When Ag at the Σ3 (112)[1$\bar{1}$0] CTB in BCC W (substitutional (W replaced), solute loading 1.36 atoms per nm²) is calculated with LAK + Landauer transport (remark: the same calculation in r2SCAN missed its lab check on pure metals' clean boundaries; the functionals differ widely on the added resistance; may not be converged), the specific resistance added to the clean boundary's is 0.27 fΩ m², the specific resistance is 1.37 fΩ m², the mean electron reflection probability is 50.1 % and the Landauer conductance per area is 0.3648 ×10¹⁵ S/m².
When C at the Σ9 (114)[1-10] symmetric tilt grain boundary in fcc Ir (interstitial, 3.19 solute atoms per nm²) is calculated with PBEsol + Landauer transport (remark: the same calculation in r2SCAN missed its lab check on pure metals' clean boundaries; a lower structure may exist; may not be converged), the specific resistance added to the clean boundary's is 0.075 fΩ m², the specific resistance is 0.618 fΩ m², the mean electron reflection probability is 56.1 % and the Landauer conductance per area is 0.9070 ×10¹⁵ S/m².
When the fcc Cu Σ5(001) twist GB with Ni solute (substitutional (Cu replaced), solute loading 1.56 atoms per nm²) is calculated with PBEsol + Landauer transport (remark: the same calculation in r2SCAN missed its lab check on pure metals' clean boundaries; the solute hardly binds there; the solute's site lies off the boundary plane; may not be converged), the specific resistance added to the clean boundary's is 0.017 fΩ m², the specific resistance is 0.177 fΩ m², the mean electron reflection probability is 16.4 % and the Landauer conductance per area is 0.9280 ×10¹⁵ S/m².
We ran LDA + Landauer transport on manganese as an impurity at the Σ = 11 (113) symmetrical tilt boundary about [1$\bar{1}$0] in b.c.c. molybdenum (substitutional (Mo replaced), solute loading 1.01 atoms per nm²) (remark: the same calculation in r2SCAN missed its lab check on pure metals' clean boundaries; what a magnetic solute adds depends strongly on the functional; the functionals differ on the solute's moment; may not be converged; its magnetic state is unsure) and found that its specific resistance added to the clean boundary's is 0.021 fΩ m², its specific resistance is 0.823 fΩ m², its mean electron reflection probability is 51.2 % and its Landauer conductance per area is 0.6224 ×10¹⁵ S/m².